Computed values

According to HSE06, a niobium dopant on a zirconium site adjacent to a chlorine dopant on an oxygen site in m-ZrO2 (charge +1, spin 1/2, on the O site with 3 Zr at a mean 2.09 Å, about C1 symmetry, nucleus: O with 1 Nb at 2.10 Å and 3 Zr at 2.17 to 2.27 Å, 2.1 Å from the atom with the most spin) has a ¹⁷O A-tensor eigenvalue of smallest magnitude of 1.10 MHz, a ¹⁷O A-tensor eigenvalue of intermediate magnitude of 1.83 MHz, a ¹⁷O A-tensor eigenvalue of largest magnitude of -9.67 MHz and a core contribution to the ¹⁷O Fermi contact term of 1.25 MHz.
According to HSE06, a titanium dopant on a hafnium site adjacent to a carbon dopant on an oxygen site in o-HfO2 (space group Pca2_1, #29) (charge +1, spin 1/2, on the O site with 3 Hf at a mean 2.10 Å, about C1 symmetry, nucleus: O with 1 C at 1.41 Å, 2 Hf at 2.18 to 2.42 Å and 1 Ti at 2.20 Å, 1.41 Å from the atom with the most spin) (remark: this charge is never the stable one; the electron may be partly the host's own) has a ¹⁷O A-tensor eigenvalue of smallest magnitude of 4.12 MHz, a ¹⁷O A-tensor eigenvalue of intermediate magnitude of 6.18 MHz, a ¹⁷O A-tensor eigenvalue of largest magnitude of -37.5 MHz and a core contribution to the ¹⁷O Fermi contact term of 10.9 MHz.
At the HSE06 level, a silicon-site vacancy in zircon-type HfSiO4 (charge +2, spin 2, about Cs symmetry, nucleus: O with 1 Si at 1.63 Å and 2 Hf at 2.13 to 2.32 Å, 2.2 Å from the atom with the most spin) (remark: a lower, rearranged state exists; the state is in doubt) shows a ¹⁷O A-tensor eigenvalue of smallest magnitude of -16.0 MHz, a ¹⁷O A-tensor eigenvalue of intermediate magnitude of -16.2 MHz, a ¹⁷O A-tensor eigenvalue of largest magnitude of -29.0 MHz and a core contribution to the ¹⁷O Fermi contact term of 3.29 MHz.
At the HSE06 level, interstitial rhodium in alpha-Al2O3 (charge +1, spin 1, about S6 symmetry, nucleus: O with 4 Al at 1.85 to 1.98 Å, 4.66 Å from the atom with the most spin, mean of 6 alike) shows a ¹⁷O A-tensor eigenvalue of smallest magnitude of -1.06 MHz, a ¹⁷O A-tensor eigenvalue of intermediate magnitude of -1.07 MHz, a ¹⁷O A-tensor eigenvalue of largest magnitude of -1.92 MHz and a core contribution to the ¹⁷O Fermi contact term of 0.13 MHz.